MACE-MPA-0 (machine-learned potential) predicts that the (110) surface of ZnCoY₂ [P4/mmm, tetragonal] (4.8 Å thick film) has a surface energy of 0.90 J/m².
DFT (PBEsol) predicts that the (010) surface of Al₄CuPdCa₂ [Amm2, orthorhombic] (4.2 Å thick film) has a surface energy of 1.24 J/m².
SG4 predicts that the (010) surface of Lu2S2Te [Immm] (10.4 Å film) (remark: doubtful: it includes the strain energy of another functional's geometry) has a surface energy of 0.42 J/m².
HSEsol gives the (11-20) surface of PtSrAs [P-6m2, hexagonal] (10.6 Å thick film) (remark: doubtful: it includes the strain energy of another functional's geometry) a surface energy of 1.03 J/m².